According to G0W0 with the Bethe-Salpeter equation (from r2SCAN), NaYOsH6 in F-43m has a calculated optical bandgap at the G0W0/BSE level of 3.78 eV, a lowest direct exciton energy (G0W0+BSE) of 3.83 eV and a calculated binding energy of the exciton associated with the optical gap of 0.60 eV.
According to G0W0 with the Bethe-Salpeter equation (from r2SCAN), ScSBr in Pmmn has a calculated optical bandgap at the G0W0/BSE level of 3.50 eV, a lowest direct exciton energy (G0W0+BSE) of 3.53 eV and a calculated binding energy of the exciton associated with the optical gap of 0.40 eV.
At the G0W0 with the Wannier-Mott model (from r2SCAN) level, LiCuO₂ in P2₁/c (remark: with the binding by the Wannier-Mott model) shows a calculated optical bandgap at the G0W0/BSE level of 1.61 eV.
According to G0W0 with the Bethe-Salpeter equation (from r2SCAN), Hg₂BOF₃ in Cm has a calculated optical bandgap at the G0W0/BSE level of 3.72 eV, a lowest direct exciton energy (G0W0+BSE) of 3.72 eV and a calculated binding energy of the exciton associated with the optical gap of 0.51 eV.